Calculated properties

| crystal | case | method | remark | TS energy shift, covered minus clean surface, gas-referenced [eV] |
|---|---|---|---|---|
| MoOF$_4$* + H* → MoOF$_3$* + HF* over Mo(110) at an H precoverage of 10.7 per nm² | 1.12 nm² cell | RPBE//rev-vdW-DF2 | the barrier may be too high, as the path starts above the reactants' lowest state; the clean surface's value is doubtful; the barrier may be too low, as DFT didn't follow the whole path | 0.96 |
| HCOOH(ads) → CHOH(ads) + O(ads) on chd-precovered (1.2 nm⁻²) Ru(10-15) | 1.69 nm² cell, chd: 1,3-cyclohexadiene | rev-vdW-DF2 | this method missed its lab check on clean surfaces' barriers; the clean surface was searched harder than the layer; the clean surface's cell may differ in width | 0.08 |
| reaction (CH3)2NNH2* → N(CH3)2* + NH2* on Rh(111) precovered with 1.9 (MeCp) per nm² | 1.57 nm² cell | rev-vdW-DF2 | this method missed its lab check on clean surfaces' barriers; the clean surface's cell may differ in width | 0.42 |